Task: estimate the PBE+D4 result for a 2D sheet of Ga2SeTe (#156) (thickness of 4 layers).
Answer: orientationally averaged effective hole mass (harmonic average) 1.562 m0

Q: What does GGA-PBEsol give for the (001) surface of PdNi2 (C2/c) (8.4 Å film)?
A: The near-Fermi-level density of states (DOS, window half-width ≈ 0.2 eV) is 1.687 states/eV per atom, the spin polarization ratio near the Fermi energy is -81.17 % and the largest local spin magnetic moment μ_spin is 0.779 μB.

Task: estimate the HSEsol result for the (001) face of rock-salt ytterbium monosulfide (11.3-Å-thick slab) (remark: 4f levels left out).
Answer: electron affinity (EA) 2.80 eV

Q: What does WC give for the (10-11) face of corundum-type indium sulfide (8.2-Å-thick slab)?
A: The electron affinity (EA) is 5.35 eV.

Q: What does PBEsol+D3(BJ) give for a substitutional C impurity at the N site (C_N) (site 6 of 8) in GeN8Si3Zn4 (#1) (substitution level 1/16)?
A: The cell spin magnetic moment is 1 μB and the largest local spin magnetic moment μ_spin is 0.534 μB.

Task: estimate the r²SCAN result for a 2D sheet of CrSe8Ta3.
Answer: near-Fermi-level density of states (DOS, window half-width ≈ 0.4 eV) 0.297 states/eV per atom, spin polarization ratio near the Fermi energy -22.17 % and largest local spin magnetic moment μ_spin 2.261 μB

Task: estimate the HSE06@PBE result for H4K2NP (#6).
Answer: theoretical max. energy gap near EF 3.087 eV and theoretical energy of the lowest unoccupied state relative to the highest occupied state 3.087 eV

Task: estimate the GGA-PBEsol result for Cd2HgS5Zn2 (#8).
Answer: volume 22.9 Å3/atom

Task: estimate the LDA result for a 2D sheet of MoS3Se3W2 (#8) (1 ML) (remark: doubtful: it includes the strain energy of another functional's geometry).
Answer: formation energy from the elements -0.78 eV per atom

Q: What does GGA-PBE give for CGe2Si8Sn (#5) (remark: doubtful: it includes the strain energy of another functional's geometry)?
A: The formation energy from the elements is 0.19 eV per atom.

Q: What does vdW-DF-cx give for a 2D sheet of MoReS4 (#6) (1 ML)?
A: The work function φ is 4.49 eV.

Task: estimate the GGA-PBE result for the (110) face of C2NbV (#123) (8.7-Å-thick slab).
Answer: mean NN distance 2.075 Å, z_max − z_min of the slab's atomic positions 6.625 Å and shortest interatomic distance d_min 1.938 Å

Q: What does GGA-PBEsol give for the (010) face of Ag3Cl5Na2 (#12) (5.9-Å-thick slab)?
A: The theoretical Eg (direct) is 2.015 eV.

Q: What does LDA give for a sheet of ScSb3SeTe5 (Cm) (2 layers)?
A: The theoretical Eg (direct) is 0.384 eV.

Task: estimate the PBE+D3(BJ) result for a substitutional Ga impurity at the Hg site (Ga_Hg) in Ba2CuHgS4 (#123) (substitution level 1/4).
Answer: near-Fermi-level density of states (DOS, window half-width ≈ 0.4 eV) 0.103 states/eV per atom

Task: estimate the GGA-PBE result for the (110) face of CoFe2Ni (#123) (8.1-Å-thick slab).
Answer: work function φ 4.75 eV